Calculated properties

Formula & Symmetry & Theory & Result \\
\hline
YGa2BO6 & C2/c & r2SCAN & calculated E$_g$ (direct) 4.25 eV \\
C$_{22}$H$_{20}$Ag$_2$F$_6$N$_4$O$_6$S$_2$ & #2 & HSE06 & calculated E$_g$ (direct) 4.14 eV; calculated E$_g$ (with SOC) 4.12 eV \\